Calculated properties

According to RPBE on r2SCAN geometries, solute Fe atoms in Ti2N (P4_2/mnm) (chemical potentials bounded by the elemental phases or spontaneous vacancy formation, competing compounds not considered) (remark: the same calculation in r2SCAN missed its lab check) has an equilibrium activation energy Q for diffusion via Ti vacancies in the Ti-rich limit, measured from its lowest-energy site of 5.37 eV and an activation energy for Ti-vacancy-mediated diffusion at equilibrium under N-rich conditions, referenced to the most stable site of 3.49 eV.